First-principles data

a 5-layer stack of InSe in AbbA CaaC AbbA CaaC AbbA stacking, sites lettered from the bottom, anions in capitals | LDA (remark: not checked against measurements) | a (constrained to the monolayer lattice constant a_ML): 3.951 Å | dipole potential step (upper vacuum relative to lower vacuum): 0.0 mV | out-of-plane 2D polarization (positive upward): 0.000 pC/m
5-layer stack of WSe2 in AbA BcB AbA BcB CaC stacking, sites lettered from the bottom, anions in capitals | LDA (remark: not checked against measurements) | a (constrained to the monolayer lattice constant a_ML): 3.252 Å | dipole potential step (upper vacuum relative to lower vacuum): -133.3 mV | out-of-plane 2D polarization (positive upward): -1.180 pC/m
a 5-layer stack of MoS2 in AbA CaC AcA CaC AbA stacking, sites lettered from the bottom, anions in capitals | rev-vdW-DF2 (remark: not checked against measurements) | a (constrained to the monolayer lattice constant a_ML): 3.163 Å | binding energy per interface between layers: 22.71 meV/Å² | dipole potential step (upper vacuum relative to lower vacuum): 0.0 mV | out-of-plane 2D polarization (positive upward): 0.000 pC/m
antiparallel bilayer of WS2 on MoS2 sliding from AbA BaB to AbA CbC stacking, sites lettered from the bottom, anions in capitals, strained to a common lattice | optB86b-vdW (remark: not checked against measurements) | lattice parameter: 3.165 Å | electrostatic potential step change (top − bottom, in vacuum): -0.9 mV | switchable out-of-plane polarization P_2D (half the absolute change in dipole per area): 0.004 pC/m
4-layer MoSe2 with AbA BaB AcA CaC stacking, sites lettered from the bottom, anions in capitals | optB86b-vdW (remark: not checked against measurements) | a (constrained to the monolayer lattice constant a_ML): 3.291 Å | binding energy per interface between layers: 25.22 meV/Å² | dipole potential step (upper vacuum relative to lower vacuum): -52.4 mV | out-of-plane 2D polarization (positive upward): -0.464 pC/m
antiparallel bilayer of SnSe2 on GaSe sliding from AbbA BaC to AbbA CbA stacking, sites lettered from the bottom, anions in capitals, strained to a common lattice | rev-vdW-DF2 (remark: not checked against measurements) | lattice parameter: 3.809 Å | electrostatic potential step change (top − bottom, in vacuum): 9.9 mV | switchable out-of-plane polarization P_2D (half the absolute change in dipole per area): 0.044 pC/m
WSe2/MoSe2/WSe2 trilayer with AbA CaC AbA stacking, sites lettered from the bottom, anions in capitals, strained to a common lattice | rev-vdW-DF2 (remark: not checked against measurements) | lattice parameter: 3.297 Å | binding energy per interface between layers: 22.46 meV/Å² | dipole potential step (upper vacuum relative to lower vacuum): 0.0 mV | out-of-plane 2D polarization (positive upward): 0.000 pC/m
5-layer stack of WS2 in AbA CaC BcB AbA BaB stacking, sites lettered from the bottom, anions in capitals | r²SCAN+rVV10 | a (constrained to the monolayer lattice constant a_ML): 3.173 Å
antiparallel HfS2 bilayer undergoing an interlayer translation from the AbC AcB to the AbC BaC registry, at -2% biaxial strain, sites lettered from the bottom, anions in capitals | LDA (remark: not checked against measurements) | a (constrained to the lattice constant of an identically strained monolayer): 3.493 Å | electrostatic potential step change (top − bottom, in vacuum): -194.2 mV | switchable out-of-plane polarization P_2D (half the absolute change in dipole per area): 0.860 pC/m | energy barrier for interlayer sliding: 10.20 meV per unit cell | lateral sliding barrier divided by the in-plane cell area: 0.966 meV/Å² | ideal interlayer shear strength: 242 MPa
antiparallel bilayer van der Waals heterostructure of SnSe2 on HfSe2 switching from the AbC AcB to the AbC BaC state by sliding, sites lettered from the bottom, anions in capitals, strained to a common lattice | r²SCAN+rVV10 (remark: not checked against measurements) | lattice parameter: 3.781 Å | biaxial strain Δa/a_0 of the HfSe2 sheet: 0.87 % | biaxial strain Δa/a_0 of the SnSe2 sheet: -0.91 % | electrostatic potential step change (top − bottom, in vacuum): -85.2 mV | switchable out-of-plane polarization P_2D (half the absolute change in dipole per area): 0.377 pC/m | interlayer binding energy (in AbC AcB stacking): 16.51 meV/Å²
3-layer stack of WSi2N4 in AbBcBbA BcCaCcB CaAbAaC stacking, sites lettered from the bottom, anions in capitals | r²SCAN+rVV10 | a (constrained to the monolayer lattice constant a_ML): 2.895 Å
stack of α-In2Se3-type Ga2Se3 (fourfold side down), α-In2Se3-type Ga2Se3 (fourfold side up) and α-In2Se3-type Ga2Se3 (fourfold side down) (bottom to top) in AbBcA BaCcB CaAbC stacking, sites lettered from the bottom, anions in capitals | optB86b-vdW (remark: not checked against measurements) | a (constrained to the monolayer lattice constant a_ML): 3.800 Å | binding energy per interface between layers: 19.71 meV/Å² | dipole potential step (upper vacuum relative to lower vacuum): -1090.0 mV | out-of-plane 2D polarization (positive upward): -9.651 pC/m
a parallel bilayer of BN sliding from Ab Bc to Ab Ca stacking, at -2% biaxial strain, sites lettered from the bottom, anions in capitals | r²SCAN+rVV10 (remark: not checked against measurements) | a (constrained to the lattice constant of an identically strained monolayer): 2.448 Å | electrostatic potential step change (top − bottom, in vacuum): -208.4 mV | switchable out-of-plane polarization P_2D (half the absolute change in dipole per area): 0.923 pC/m | interlayer binding energy E_b: 20.32 meV/Å² | energy barrier for interlayer sliding: 4.16 meV per unit cell | lateral sliding barrier divided by the in-plane cell area: 0.801 meV/Å²
a parallel bilayer of H-MoTe2 sliding from AbA BcB to AbA CaC stacking, under a vertical pressure of 4 GPa, sites lettered from the bottom, anions in capitals | LDA (remark: not checked against measurements) | a (constrained to the monolayer lattice constant a_ML): 3.465 Å | electrostatic potential step change (top − bottom, in vacuum): 228.8 mV | switchable out-of-plane polarization P_2D (half the absolute change in dipole per area): 1.013 pC/m | energy barrier for interlayer sliding: 68.11 meV per unit cell | lateral sliding barrier divided by the in-plane cell area: 6.551 meV/Å² | ideal interlayer shear strength: 1648 MPa
α-phase In2Se3 monolayer, relaxed from a polar start, fourfold metal below and sixfold above | r²SCAN+rVV10 (remark: another form is lower than the polar one) | lattice parameter: 4.031 Å
4-layer stack of GaS in AbbA BccB AbbA BccB stacking, sites lettered from the bottom, anions in capitals | r²SCAN+rVV10 | a (constrained to the monolayer lattice constant a_ML): 3.576 Å
bilayer of MoSSe (S-Mo-Se from the bottom) on MoSe2 sliding from AbA BaB to AbA CbC stacking, sites lettered from the bottom, anions in capitals, strained to a common lattice | optB86b-vdW (remark: not checked against measurements) | lattice parameter: 3.257 Å | electrostatic potential step change (top − bottom, in vacuum): -20.4 mV | switchable out-of-plane polarization P_2D (half the absolute change in dipole per area): 0.090 pC/m
an antiparallel bilayer of ZrS2 on GaSe sliding from AbbA BaC to AbbA CbA stacking, sites lettered from the bottom, anions in capitals, strained to a common lattice | optB86b-vdW (remark: not checked against measurements) | lattice parameter: 3.713 Å | electrostatic potential step change (top − bottom, in vacuum): -10.3 mV | switchable out-of-plane polarization P_2D (half the absolute change in dipole per area): 0.046 pC/m
a stack of α-In2Se3-type In2S3 (fourfold side up), α-In2Se3-type In2S3 (fourfold side down) and α-In2Se3-type In2S3 (fourfold side down) (bottom to top) in AcBbA BaAcB AbBcA stacking, sites lettered from the bottom, anions in capitals | LDA (remark: not checked against measurements) | a (constrained to the monolayer lattice constant a_ML): 3.824 Å
bilayer of α-In2Se3-type Ga2S3 (fourfold side down) sliding from AbBcA BcCaB to AbBcA CaAbC stacking, sites lettered from the bottom, anions in capitals | rev-vdW-DF2 (remark: not checked against measurements) | a (constrained to the monolayer lattice constant a_ML): 3.616 Å | electrostatic potential step change (top − bottom, in vacuum): -23.5 mV | switchable out-of-plane polarization P_2D (half the absolute change in dipole per area): 0.104 pC/m
a parallel bilayer of HfS2 on ZrS2 sliding from AbC AbC to AbC BcA stacking, sites lettered from the bottom, anions in capitals, strained to a common lattice | LDA (remark: not checked against measurements) | lattice parameter: 3.585 Å | electrostatic potential step change (top − bottom, in vacuum): -25.9 mV | switchable out-of-plane polarization P_2D (half the absolute change in dipole per area): 0.115 pC/m | sliding barrier (out of AbC AbC stacking): 39.62 meV per unit cell | sliding barrier per area (out of AbC AbC stacking): 3.560 meV/Å² | sliding barrier (out of AbC BcA stacking): 0.67 meV per unit cell
parallel HfS2 (top)/GaS (bottom) heterobilayer switched from AbbA BcA to AbbA CaB stacking by interlayer sliding, sites lettered from the bottom, anions in capitals, strained to a common lattice | r²SCAN+rVV10 (remark: not checked against measurements) | lattice parameter: 3.600 Å | biaxial strain Δa/a_0 of the GaS sheet: 0.67 % | biaxial strain Δa/a_0 of the HfS2 sheet: -0.74 % | electrostatic potential step change (top − bottom, in vacuum): 48.9 mV | switchable out-of-plane polarization P_2D (half the absolute change in dipole per area): 0.216 pC/m | interlayer binding energy (in AbbA BcA stacking): 16.36 meV/Å²
an antiparallel bilayer of HfSe2 sliding from AbC AcB to AbC BaC stacking, under a vertical pressure of 1 GPa, sites lettered from the bottom, anions in capitals | optB86b-vdW (remark: not checked against measurements) | a (constrained to the monolayer lattice constant a_ML): 3.728 Å | electrostatic potential step change (top − bottom, in vacuum): -182.3 mV | switchable out-of-plane polarization P_2D (half the absolute change in dipole per area): 0.807 pC/m | second-order 2D elastic constant C11 of a single sheet: 73.1 N/m | second-order 2D elastic constant C12 of a single sheet: 13.6 N/m
bilayer of H-WSTe (Te-W-S from the bottom) on MoSe2 sliding from AbA BcB to AbA CaC stacking, sites lettered from the bottom, anions in capitals, strained to a common lattice | r²SCAN+rVV10 (remark: not checked against measurements) | lattice parameter: 3.326 Å | biaxial strain Δa/a_0 of the MoSe2 sheet: 0.72 % | biaxial strain of the H-WSTe (Te-W-S from the bottom) layer: -0.72 % | magnitude of the electrostatic potential step across a lone H-WSTe layer on this lattice: 1.475 V | electrostatic potential step change (top − bottom, in vacuum): 70.4 mV | switchable out-of-plane polarization P_2D (half the absolute change in dipole per area): 0.312 pC/m